Computed values

crystal & theory & remark & result \\
\hline
F-43m ZnS(110) on Cmm2 V2MoO8(010) & r2SCAN+rVV10 with HSE06 band edges & - & valence band lineup (ZnS measured from V₂MoO₈) 1.07 eV; conduction band lineup (ZnS measured from V₂MoO₈) 2.53 eV \\
copper gallium diselenide (103) (I4̄2d)/copper cadmium germanium selenide (103) (I4̄2m) heterostructure & r2SCAN+rVV10 with HSE06 band edges & - & valence band lineup (CuGaSe₂ measured from Cu₂CdGeSe₄) -0.0251 eV; conduction band lineup (CuGaSe₂ measured from Cu₂CdGeSe₄) 0.511 eV \\
zirconia(001) (P4₂/nmc)/Sr₂SnS₄(100) (Ama2) heterostructure, lattice match 2 & r2SCAN+rVV10 with HSE06 band edges & - & valence band lineup (ZrO₂ measured from Sr₂SnS₄) -2.08 eV; conduction band lineup (ZrO₂ measured from Sr₂SnS₄) 0.0293 eV \\
Fm-3m CaS(100) on R-3m CsICl2(11-20) & r2SCAN+rVV10 with HSE06 band edges & - & valence band lineup (CaS measured from CsICl₂) 1.42 eV; conduction band lineup (CaS measured from CsICl₂) 1.61 eV \\
P-3m1 La2O2Se(01-11) on F-43m SiGe(110) & r2SCAN+rVV10 with HSE06 band edges & - & valence band lineup (La₂O₂Se measured from SiGe) -1.75 eV; conduction band lineup (La₂O₂Se measured from SiGe) 0.507 eV \\
magnesium dititanate (110) (Cmcm)/yttrium scandate (110) (Pnma) heterostructure & r2SCAN+rVV10 with HSE06 band edges & - & valence band lineup (MgTi₂O₅ measured from YScO₃) -0.557 eV; conduction band lineup (MgTi₂O₅ measured from YScO₃) -2.41 eV \\
lithium fluoride (100) (Fm3̄m)/strontium fluoride (111) (Fm3̄m) heterostructure, lattice match 2 & r2SCAN+rVV10 with HSE06 band edges & - & valence band lineup (LiF measured from SrF₂) -0.00179 eV; conduction band lineup (LiF measured from SrF₂) 2.78 eV \\
Pm-3m SrTiO3(100) on C2/m AlNbO4(001) & r2SCAN+rVV10 with HSE06 band edges & - & valence band lineup (SrTiO₃ measured from AlNbO₄) 0.444 eV; conduction band lineup (SrTiO₃ measured from AlNbO₄) -1.34 eV \\
barium trisulfide (001) (P4̄2₁m)/Cs₂HgO₂(001) (I4/mmm) heterostructure & r2SCAN+rVV10 with HSE06 band edges & - & valence band lineup (BaS₃ measured from Cs₂HgO₂) -1.48 eV; conduction band lineup (BaS₃ measured from Cs₂HgO₂) -2.43 eV \\
yttrium phosphate (100) (I4₁/amd)/silicon(111) (Fd3̄m) heterostructure & r2SCAN+rVV10 with HSE06 band edges & - & valence band lineup (YPO₄ measured from Si) -4.40 eV; conduction band lineup (YPO₄ measured from Si) 2.35 eV \\
Fm-3m LiI(100) on P21/c As2Se3(010) & r2SCAN+rVV10 with HSE06 band edges & - & valence band lineup (LiI measured from As₂Se₃) -0.502 eV; conduction band lineup (LiI measured from As₂Se₃) 2.50 eV \\
rubidium chloride (100) (Fm3̄m)/actinium oxybromide (001) (P4/nmm) heterostructure & r2SCAN+rVV10 with HSE06 band edges & - & valence band lineup (RbCl measured from AcOBr) 0.345 eV; conduction band lineup (RbCl measured from AcOBr) 1.45 eV \\
Fm-3m SrCl2(111) on P-3m1 Ba5Nb4O15(0001) & r2SCAN+rVV10 with HSE06 band edges & - & valence band lineup (SrCl₂ measured from Ba₅Nb₄O₁₅) -1.78 eV; conduction band lineup (SrCl₂ measured from Ba₅Nb₄O₁₅) 0.768 eV \\
lanthanum aluminate (101̄1) (R3̄c)/tungsten disulfide (0001) (P6₃/mmc) heterostructure, lattice match 2 & r2SCAN+rVV10 with HSE06 band edges & - & valence band lineup (LaAlO₃ measured from WS₂) -1.71 eV; conduction band lineup (LaAlO₃ measured from WS₂) 2.03 eV \\
P-3m1 ZrS2(0001) on P-3m1 HfS2(0001) & r2SCAN+rVV10 with HSE06 band edges & - & valence band lineup (ZrS₂ measured from HfS₂) 0.0550 eV; conduction band lineup (ZrS₂ measured from HfS₂) -0.120 eV \\
Fm-3m NaF(100) on P63/mmc InGaO3(10-12) & r2SCAN+rVV10 with HSE06 band edges & - & valence band lineup (NaF measured from InGaO₃) -2.77 eV; conduction band lineup (NaF measured from InGaO₃) 2.77 eV \\
magnesium dititanate (001) (Cmcm)/indium fluoride (011̄2) (R3̄c) heterostructure & r2SCAN+rVV10 with HSE06 band edges & - & valence band lineup (MgTi₂O₅ measured from InF₃) 2.14 eV; conduction band lineup (MgTi₂O₅ measured from InF₃) 0.148 eV \\
lithium fluoride (100) (Fm3̄m)/barium titanate (100) (P4mm) heterostructure & r2SCAN+rVV10 with HSE06 band edges & - & valence band lineup (LiF measured from BaTiO₃) -2.59 eV; conduction band lineup (LiF measured from BaTiO₃) 5.98 eV \\
beryllium oxide (112̄0) (P6₃mc)/calcium cyanamide (112̄0) (R3̄m) heterostructure & r2SCAN+rVV10 with HSE06 band edges & - & valence band lineup (BeO measured from CaCN₂) -2.65 eV; conduction band lineup (BeO measured from CaCN₂) 2.09 eV \\
Ibam SiS2(010) on I-42m Cu2WS4(001) & r2SCAN+rVV10 with HSE06 band edges & - & valence band lineup (SiS₂ measured from Cu₂WS₄) -0.524 eV; conduction band lineup (SiS₂ measured from Cu₂WS₄) 1.05 eV \\
lanthanum oxyorthosilicate (100) (P2₁/c)/ScAlN₂(110) (Pmc2₁) [wurtzite (10-10)] heterostructure & r2SCAN+rVV10 with HSE06 band edges & - & valence band lineup (La₂SiO₅ measured from ScAlN₂) -1.68 eV; conduction band lineup (La₂SiO₅ measured from ScAlN₂) 0.354 eV \\
lithium sulfide (111) (Fm3̄m)/lead titanate (100) (P4mm) heterostructure, lattice match 2 & r2SCAN+rVV10 with HSE06 band edges & - & valence band lineup (Li₂S measured from PbTiO₃) 0.216 eV; conduction band lineup (Li₂S measured from PbTiO₃) 1.68 eV \\
I41/a CaWO4(001) on I-42m Cu2ZnGeS4(001) & r2SCAN+rVV10 with HSE06 band edges & - & valence band lineup (CaWO₄ measured from Cu₂ZnGeS₄) -3.67 eV; conduction band lineup (CaWO₄ measured from Cu₂ZnGeS₄) 0.253 eV \\
hafnium trisulfide (001) (P2₁/m)/germanium dioxide (110) (P4₂/mnm) heterostructure & r2SCAN+rVV10 with HSE06 band edges & - & valence band lineup (HfS₃ measured from GeO₂) 2.72 eV; conduction band lineup (HfS₃ measured from GeO₂) 0.912 eV \\
zirconia(001) (P4₂/nmc)/Ba₃In₂O₆(001) (I4/mmm) heterostructure & r2SCAN+rVV10 with HSE06 band edges & - & valence band lineup (ZrO₂ measured from Ba₃In₂O₆) -1.09 eV; conduction band lineup (ZrO₂ measured from Ba₃In₂O₆) 2.49 eV \\
tin selenide (100) (Pnma)/tetraindium tritelluride (010) (Pnnm) heterostructure & r2SCAN+rVV10 with HSE06 band edges & - & valence band lineup (SnSe measured from In₄Te₃) -0.480 eV; conduction band lineup (SnSe measured from In₄Te₃) 0.0358 eV \\
cadmium selenide (101̄0) (P6₃mc)/mercuric iodide (001) (P4₂/nmc) heterostructure & r2SCAN+rVV10 with HSE06 band edges & - & valence band lineup (CdSe measured from HgI₂) 0.160 eV; conduction band lineup (CdSe measured from HgI₂) -0.152 eV \\
indium phosphate (011) (Cmcm)/4H silicon carbide (112̄0) heterostructure & r2SCAN+rVV10 with HSE06 band edges & - & valence band lineup (InPO₄ measured from SiC) -1.81 eV; conduction band lineup (InPO₄ measured from SiC) -0.425 eV \\
rubidium fluoride (100) (Fm3̄m)/potassium zinc fluoride (100) (Pm3̄m) heterostructure & r2SCAN+rVV10 with HSE06 band edges & - & valence band lineup (RbF measured from KZnF₃) -1.30 eV; conduction band lineup (RbF measured from KZnF₃) 0.0690 eV \\
lithium iodide (100) (Fm3̄m)/ErNiSb(110) (F4̄3m) heterostructure & r2SCAN+rVV10 with HSE06 band edges & 4f levels left out & valence band lineup (LiI measured from ErNiSb) -3.79 eV; conduction band lineup (LiI measured from ErNiSb) 0.774 eV \\
F-43m GaSb(110) on Fm-3m GeTe(100), fit 2 & r2SCAN+rVV10 with HSE06 band edges & - & valence band lineup (GaSb measured from GeTe) -0.0661 eV; conduction band lineup (GaSb measured from GeTe) 0.267 eV \\
Pm-3m KMgF3(100) on Cm InGa3N4(010) [wurtzite (11-20)] & r2SCAN+rVV10 with HSE06 band edges & - & valence band lineup (KMgF₃ measured from InGa₃N₄) -3.62 eV; conduction band lineup (KMgF₃ measured from InGa₃N₄) 3.99 eV \\